Calculated properties

| Compound | Case | Method | Remark | Result |
|---|---|---|---|---|
| initially bare amorphous InGaZnO₄, then with 6.0 HCl per nm² added | recoil ejection of GaCl from the surface, kick along the outward normal to the group GaCl as a whole with ligands that it shared with its neighbours, which has 4 Ga-O and 1 Cl-Zn bonds to the surface and whose Ga lies 3.52 Å below the highest atom, 1.16 nm² cell at 0 K | r²SCAN+rVV10 on r²SCAN geometries | not checked against measurements; a learned potential made the glass | neutral GaCl removal energy at frozen geometry 10.42 eV |
| (110) face of silicon with every top atom singly terminated by hydrogen and a subsequent HCl loading of 1.6 nm⁻² | recoil ejection of H from the surface, H recoil perpendicular to and away from the surface, site 1.12 Å below the outermost atom, 1 H–Si surface bond, cell area 1.25 nm², 0 K | HSE06 on r²SCAN geometries | the same calculation in r2SCAN missed its lab check on differences between elements' cohesive energies | energy to remove a neutral H atom to infinity without relaxation 3.67 eV |
| reconstructed clean β-Ga₂O₃(010) | recoil ejection of Ga from the surface, Ga bound to the surface by 4 Ga-O bonds and 0.29 Å lower than the top atom of the slab, kicked 25° off the outward normal along a random unobstructed azimuth, 1.37 nm² lateral cell, 0 K | HSE06 on r²SCAN geometries | not checked against measurements | energy to remove a neutral Ga atom to infinity without relaxation 11.26 eV |
| surface obtained by adding 1.3 S atoms per nm² to bare Mo(100) | recoil ejection of S from the surface, sulfur at the very top of the slab, attached through 5 S–Mo bonds, recoiling perpendicularly outward, 0 K, 0.79 nm² cell | DFT (r2SCAN) | this method missed its lab check on differences between elements' cohesive energies; r2SCAN probably overstates the slab's magnetism | energy to remove a neutral S atom to infinity without relaxation 6.94 eV |
| a-Si₂N₂O with surface densities of 1.7 NH₂, 3.4 OH and 3.4 NH per nm² | recoil ejection of O from the surface, O recoil perpendicular to and away from the surface, site 2.79 Å below the outermost atom, 2 O–Si surface bonds, cell area 1.18 nm², 0 K | PBEsol on r²SCAN geometries | not checked against measurements; a learned potential made the glass | energy to remove a neutral O atom to infinity without relaxation 9.73 eV |
| surface obtained by adding 4.8 Br atoms per nm² to bare Al(111) | recoil ejection of AlBr from the surface, kick along the outward normal to the group AlBr as a whole with ligands that it shared with its neighbours, which has 7 Al-Al and 1 Br-Al bonds to the surface and whose Al lies 3.38 Å below the highest atom, 0.83 nm² cell at 0 K | RPBE on r²SCAN geometries | the same calculation in r2SCAN missed its lab check on differences between elements' cohesive energies | neutral AlBr removal energy at frozen geometry 1.95 eV |
| hydroxylated monoclinic HfO2(-111), with 2.3 terminal OH, 2.3 bridging OH and 2.3 H2O per nm² | recoil ejection of H from the surface, outermost H atom with 1 H-O bond to the surface, recoil along the outward surface normal, 1.31 nm² cell, 0 K | r²SCAN+rVV10 on r²SCAN geometries | not checked against measurements | energy to remove a neutral H atom to infinity without relaxation 5.12 eV |
| monolayer of MoS₂ to which 11.5 O per nm² have been added | recoil ejection of SO2 from the surface, whole SO₂ group kicked along the outward surface normal, 2 S–O bonds to the surface, group's S atom 3.55 Å below the topmost atom, 1.40 nm² cell, 0 K | DFT (r2SCAN) | not checked against measurements | neutral SO₂ removal energy at frozen geometry 4.66 eV |
| Ir(111), with a quarter layer of O in fcc hollows (2×2) | recoil ejection of O from the surface, kick along the outward normal to the O atom, which has 3 O-Ir bonds to the surface and is outermost, 1.02 nm² cell at 0 K | r²SCAN+rVV10 on r²SCAN geometries | the same calculation in r2SCAN missed its lab check on differences between elements' cohesive energies | energy to remove a neutral O atom to infinity without relaxation 4.91 eV |
| clean GaAs(110) surface after addition of 1.5 Cl/nm² | recoil ejection of Cl from the surface, outermost Cl atom with 1 Cl-Ga bond to the surface, recoil along the outward surface normal, 1.35 nm² cell, 0 K | RPBE on r²SCAN geometries | not checked against measurements | energy to remove a neutral Cl atom to infinity without relaxation 3.74 eV |
| bare wurtzite ZnO(10-10) | recoil ejection of Zn from the surface, kick along the outward normal to the Zn atom, which has 3 Zn-O bonds to the surface and lies 0.34 Å below the highest atom, 1.34 nm² cell at 0 K | HSE06 on r²SCAN geometries | not checked against measurements | energy to remove a neutral Zn atom to infinity without relaxation 6.75 eV |
| initially bare α-Al2O3(0001), then modified (added HCl: 0.7 per nm²) | recoil ejection of Cl from the surface, outermost Cl atom with 1 Cl-Al bond to the surface, recoil along the outward surface normal, 1.37 nm² cell, 0 K | HSE06 on r²SCAN geometries | not checked against measurements | energy to remove a neutral Cl atom to infinity without relaxation 5.52 eV |
| initially bare Ge(100), with buckled dimers (p(2×2)), then modified (added HCl: 4.7 per nm²) | recoil ejection of Cl from the surface, kick along the outward normal to the Cl atom, which has 1 Cl-Ge bond to the surface and is outermost, 1.28 nm² cell at 0 K | PBEsol on r²SCAN geometries | the same calculation in r2SCAN missed its lab check on differences between elements' cohesive energies | energy to remove a neutral Cl atom to infinity without relaxation 3.97 eV |
| surface obtained by adding 21.2 O atoms per nm² to bare W(110) | recoil ejection of O from the surface, outermost O atom with 1 O-W bond to the surface, recoil along the outward surface normal, 0.85 nm² cell, 0 K | r²SCAN+rVV10 on r²SCAN geometries | the same calculation in r2SCAN missed its lab check on differences between elements' cohesive energies | energy to remove a neutral O atom to infinity without relaxation 8.01 eV |
| AlN(0001), with three F for every four top Al atoms | recoil ejection of Al from the surface, kick along the outward normal to the Al atom, which has 3 Al-N and 2 Al-F bonds to the surface and lies 1.69 Å below the highest atom, 1.00 nm² cell at 0 K | DFT (r2SCAN) | not checked against measurements | energy to remove a neutral Al atom to infinity without relaxation 13.52 eV |
| bixbyite-structure In₂O₃(111) carrying 3.4 bridging F per square nanometre after fluorination | recoil ejection of F from the surface, F on top of the slab, bound to the surface by 2 F-In bonds, kicked 50° off the outward normal along a random unobstructed azimuth, 1.78 nm² lateral cell, 0 K | PBEsol on r²SCAN geometries | not checked against measurements | energy to remove a neutral F atom to infinity without relaxation 5.03 eV |